Calculated properties

| Formula | Space group | Case | Functional | Remark | Result |
|---|---|---|---|---|---|
| In₅Ga₂As₇ | P1, triclinic | germanium-on-arsenic substitution (site 7 of 7), substitution level 1/14 | DFT (LDA) | - | calculated energy separation between the highest filled and lowest empty states 0.000 eV |
| InGa₅As₃Sb₃ | P1, triclinic | - | SOGGA | - | calculated energy separation between the highest filled and lowest empty states 0.099 eV |
| HfZrSn₂S₈ | C2/m, monoclinic | neutral hafnium self-interstitial, 24-atom host supercell | DFT-HSE06 | doubtful: a label or description may not fit the structure that was computed | calculated energy separation between the highest filled and lowest empty states 0.000 eV |
| half-Heusler TiPtGe | - | scandium-on-germanium substitution, substitution level 1/8 | DFT-HSE06 | doubtful: the run may have ended in a false, metastable or unconverged electronic or spin state | calculated energy separation between the highest filled and lowest empty states 0.114 eV |
| TiMo2S3Se3 | Cm | P substituting for S (next to 1 Mo and 2 Ti), 1 in 9 | HSE06+D3(BJ) | doubtful: a missing or small moment may come from starting with too little spin, or none | calculated energy separation between the highest filled and lowest empty states 0.000 eV |
| Sc₃ZnN | Imma, orthorhombic | neutral antisite zinc on the nitrogen sublattice, 30-atom host supercell | DFT-r2SCAN | - | calculated energy separation between the highest filled and lowest empty states 0.000 eV |
| SnPt₂S₄Se₂ | P3m1, trigonal | antimony-on-tin substitution, substitution level 1/4 | HSE06+D3(BJ) | - | calculated energy separation between the highest filled and lowest empty states 0.000 eV |
| rutile titanium dioxide | P4₂/mnm, tetragonal | rhodium-on-titanium substitution, substitution level 1/16 | DFT-HSE06 | - | calculated energy separation between the highest filled and lowest empty states 1.525 eV; cell spin magnetic moment 1 Bohr magnetons; max. atomic spin moment ms 0.606 Bohr magnetons |
| MgSc₂SnN₄ | Pmm2, orthorhombic | neutral tin vacancy, 32-atom host supercell | DFT-HSE06 | - | calculated energy separation between the highest filled and lowest empty states 0.000 eV |
| AgZn₂GaSe₄ | Pm, monoclinic | phosphorus-on-selenium substitution (next to 1 Ga and 3 Zn), substitution level 1/16 | DFT-PBEsol | - | calculated energy separation between the highest filled and lowest empty states 0.000 eV |
| Cd2Zn5S5Se2 | R3m | Sb substituting for Se (next to 1 Cd and 3 Zn), 25% Sb | vdW-DF-C09 | - | calculated energy separation between the highest filled and lowest empty states 0.000 eV |
| wolframite-type nickel tungstate | - | platinum-on-nickel substitution, substitution level 1/4 | DFT-PBEsol | doubtful: the moment doesn't fit the electron count, so bands are partly filled on this k-mesh | calculated energy separation between the highest filled and lowest empty states 0.000 eV |